First-principles data

* KYAg₁₀ [P6/mmm, #191]: PET-OMAD-S (machine-learned potential) GH 30.27 GPa, Young's modulus E in the Hill approximation 80.49 GPa, second-order elastic constant C11 115.5 GPa, second-order elastic constant C12 54.91 GPa, second-order elastic constant C13 56.90 GPa, second-order elastic constant C33 143.8 GPa